Calculated properties

compound & space group & case & theory & result \\
\hline
Ta2Fe3Co & P63/mmc & (10-10) surface, 12.2 Å film & DFT (r2SCAN) & DOS near E$_F$ (about ±0.2 eV) 0.950 states/eV per atom; spin polarisation of the electronic states near the Fermi level 6.07 %; largest local magnetic moment (spin contribution) 3.058 μB \\
ZrTi$_2$VN$_4$(11$\bar{2}$0) surface & R$\bar{3}$m & 7.5 Å slab & vdW-DF-cx & DOS near E$_F$ (about ±0.2 eV) 0.573 states/eV per atom \\
LaIrAuAl$_5$ & Imm2 & - & DFT (r2SCAN) & DOS near E$_F$ (about ±0.2 eV) 0.296 states/eV per atom \\
CaCu$_4$Zn$_4$ & I4/m & - & DFT (LDA) & DOS near E$_F$ (about ±0.2 eV) 0.368 states/eV per atom \\
Sc$_4$CoPd$_2$Zn(10$\bar{1}$0) surface & R$\bar{3}$m & 5.3 Å slab & DFT (r2SCAN) & DOS near E$_F$ (about ±0.2 eV) 0.809 states/eV per atom \\
Hf$_2$ZrIrAu$_2$Al$_3$(010) surface & Amm2 & 17.5 Å slab & DFT (PBEsol) & DOS near E$_F$ (about ±0.2 eV) 0.557 states/eV per atom \\
Hf$_3$MnN(110) surface & Cmcm & 12.4 Å slab & DFT (PBEsol) & DOS near E$_F$ (about ±0.2 eV) 0.803 states/eV per atom; spin polarisation of the electronic states near the Fermi level -2.88 %; largest local magnetic moment (spin contribution) 2.994 μB \\
Zr3GeO & Cmcm & (100) surface, 3.5 Å film & EV93 & DOS near E$_F$ (about ±0.2 eV) 0.613 states/eV per atom \\
Mg$_5$Y(10$\bar{1}$0) surface & R32 & 9.6 Å slab & vdW-DF-C09 & DOS near E$_F$ (about ±0.2 eV) 0.769 states/eV per atom \\
MgTi$_5$(11$\bar{2}$0) surface & P$\bar{6}$m2 & 4.4 Å slab & r2SCAN+rVV10 & DOS near E$_F$ (about ±0.2 eV) 1.395 states/eV per atom \\
TiPtGe$_2$(110) surface & Pmc2$_1$ & 8.9 Å slab & DFT (PBEsol) & DOS near E$_F$ (about ±0.2 eV) 0.621 states/eV per atom \\
BeCu & Pm-3m & (110) surface, 15.1 Å film & hybrid DFT (HSE06) & DOS near E$_F$ (about ±0.2 eV) 0.240 states/eV per atom \\